{"formula": "La₂Ag₄ZnIn₃", "sg": "No. 38", "xc": "PBEsol", "remark": "doubtful: the cell and its end members may not have kept one structure", "mixing energy relative to LaAg₂Zn₂ and LaAg₂In₂ in the I4/mmm structure [meV/atom]": -0.094}